ωB97X-D3(BJ) run on gas-phase abstraction Ir(MeCp)(cod) + H → Ir(cyclo[CH2CH2CHCHCH2CHCHCH])(MeCp) + H2, cod: 1,5-cyclooctadiene finished: Hirshfeld charge on the Ir in the first product = 0.19 e, H-H distance (new bond in the second product) = 0.76 Å, H-H Mayer bond order (new bond in the second product) = 1.00
ωB97X-D3(BJ) run on gas-phase abstraction Ir(EtCp)(chd) + CH3 → Ir(cyclo[C(CH2CH2)CHCHCHCH])(chd) + CH4, chd: 1,3-cyclohexadiene finished: Hirshfeld charge on the Ir in the first product = 0.15 e, C-H distance (new bond in the second product) = 1.10 Å, C-H Mayer bond order (new bond in the second product) = 1.00, Hirshfeld charge on the C in the second product = -0.17 e
ωB97X-D3(BJ) run on gas-phase abstraction Ir(acac)(cod) + H → Ir(CH3C(O)CHC(CH2)O)(cod) + H2, acac: acetylacetonate, cod: 1,5-cyclooctadiene finished: Hirshfeld charge on the Ir in the first product = 0.20 e, H-H distance (new bond in the second product) = 0.76 Å, H-H Mayer bond order (new bond in the second product) = 1.00
ωB97X-D3(BJ) run on gas-phase abstraction Ir(MeCp)(chd) + OH → Ir(cyclo[CH2CHCHCHCHCH])(MeCp) + H2O, chd: 1,3-cyclohexadiene finished: Hirshfeld charge on the Ir in the first product = 0.15 e, O-H distance (new bond in the second product) = 0.96 Å, O-H Mayer bond order (new bond in the second product) = 1.00, Hirshfeld charge on the O in the second product = -0.33 e
ωB97X-D3(BJ) run on gas-phase abstraction Ir(MeCp)(chd) + NH2 → Ir(cyclo[CH2CHCHCHCHCH])(MeCp) + NH3, chd: 1,3-cyclohexadiene finished: Hirshfeld charge on the Ir in the first product = 0.15 e, N-H distance (new bond in the second product) = 1.01 Å, N-H Mayer bond order (new bond in the second product) = 1.00, Hirshfeld charge on the N in the second product = -0.33 e
ωB97X-D3(BJ) run on gas-phase abstraction Ir(MeCp)(cod) + CH3 → Ir(cyclo[C(CH2)CHCHCHCH])(cod) + CH4, cod: 1,5-cyclooctadiene finished: Hirshfeld charge on the Ir in the first product = 0.20 e, C-H distance (new bond in the second product) = 1.10 Å, C-H Mayer bond order (new bond in the second product) = 1.00, Hirshfeld charge on the C in the second product = -0.17 e
ωB97X-D3(BJ) run on IrF6 + SiCl3 → IrF5 + SiCl3F (abstraction, gas phase) (remark: a ground state's spin is unsure) finished: Hirshfeld charge on the Ir in the first product = 0.84 e